Calculated properties

The reaction MoCp2H2 → MoH(C5H5)2* + H* (MoCp2H2 = bis(cyclopentadienyl)dihydridomolybdenum) on bare TiSi2(001) in the C54 phase (1.57 nm² slab cell, gas phase at 10 Pa) was studied in transition-state theory on r2SCAN+rVV10 (remark: this method missed its lab check on sticking probabilities; a higher saddle may lie on the way; a structure isn't fully relaxed; assumes that the H is carried off; the adsorbed molecule has a nearly broken bond; the slab has a lower form), where its log10 of the net rate per site in s⁻¹, ignoring competing reactions (150 °C) equals 4.2, its log10 of the net rate per site in s⁻¹, ignoring competing reactions (250 °C) equals 4.2, its log10 of the net rate per site in s⁻¹, ignoring competing reactions (350 °C) equals 4.1 and its log10 of the net rate per site in s⁻¹, ignoring competing reactions (450 °C) equals 4.1.
An ordered monolayer of the silanetriol C8H20O3Si (O-H* + R-Si(OH)3 → O-Si(OH)2R* + H2O, R = octyl) on silanol-terminated alpha-quartz SiO2(0001) (9.7 OH nm⁻², all geminal) (molecular coverage 3.25 nm⁻², 2 per periodic cell) was studied in r2SCAN+rVV10 on rev-vdW-DF2 geometries (remark: not checked against measurements; the silanes aren't cross-linked), where its reaction energy per molecule (from the uncoated surface and the gas, negative if favourable) equals -1.02 eV.
A Ga atom (bonded to 4 O; 3.91 Å from the defect) at interstitial H (charge -1; as a hydroxyl; nearest metals In at 2.4 Å, In at 2.4 Å, In at 2.5 Å, In at 2.9 Å and Ga at 3.0 Å) in amorphous oxide with a metal composition of In:Ga:Zn = 4:1:1 was studied in LAK on r2SCAN geometries (remark: such values missed their lab check; a learned potential made the glass; metals trap two of the electrons, and in HSE06 such forms are almost never as stable as charge +1; includes a lasting rearrangement of the glass), where its quadrupole coupling C_Q of ⁷¹Ga equals 17.4 MHz.
Within rev-vdW-DF2, an adlayer of CO on Co/Si-terminated CoSi(100) (1.17 nm² cell) (remark: not checked against measurements; at best metastable in rev-vdW-DF2; a forced packing, past saturation) is found to have a mean adsorption energy per adsorbate (negative if bound) (14.5 per nm²) of -0.76 eV.